DFT results

compound & space group & case & theory & result \\
\hline
WMoO6 & P4mm & +2% biaxial strain in the (001) plane & HSE06@PBE & calculated lowest direct band-gap energy E$_{dir}$ 1.776 eV \\
Sc$_2$InGaO$_6$ & R3 & -2.25% uniaxial strain along [11-20] & DFT-PBE & a-axis lattice constant 5.339 Å; lattice parameter c 14.47 Å; calculated density 5.252 g/cm^3; mean nearest-neighbor separation 2.026 Å; minimum first-shell coordination distance d$_{min}$ of In 2.132 Å; longest In–neighbour distance in the first coordination sphere 2.318 Å \\
Ti$_5$S$_2$Se$_8$ & P-3m1 & - & optB88-vdW & average volume per atom 22.0 Å^3/atom \\
Ba$_2$ZrSnO$_6$ & P4/mmm & - & DFT-PBEsol & average volume per atom 14.3 Å^3/atom \\
CoCuGe$_2$ & Pmn2$_1$ & -0.5% biaxial strain in the (100) plane & DFT-PBEsol & longest Ge–neighbour distance in the first coordination sphere 2.840 Å; lattice strain perpendicular to the (100) planes 0.675 % \\
InGaAlSb$_3$ & P3m1 & - & DFT-HSE06 & calculated energy band gap 0.17 eV \\
AlInN$_2$ & Cm & - & DFT-r2SCAN & minimum first-shell coordination distance d$_{min}$ of In 2.101 Å; longest In–neighbour distance in the first coordination sphere 2.186 Å \\
TiS$_2$ & P-3m1 & +2.4% biaxial strain in the (0001) plane & r2SCAN+rVV10 & strain energy 11.35 meV atom⁻¹; average in-plane stress (tensile positive) 4.054 GPa \\